We ran MACE-MPA-0 (machine-learned potential) on LaGaN2 (space group P3121) (-1.2% uniaxial strain along [0001]) and found that its mean atomic volume is 15 Å^3/atom.
We ran DFT (r2SCAN) on Sn3Ga2Cd2 (space group P-1, triclinic) and found that its a is 4.145 angstrom, its unit-cell parameter b is 7.085 angstrom, its lattice parameter c is 6.981 angstrom, its calculated density is 7.025 g cm⁻³ and its mean nearest-neighbour (NN) spacing is 2.921 angstrom.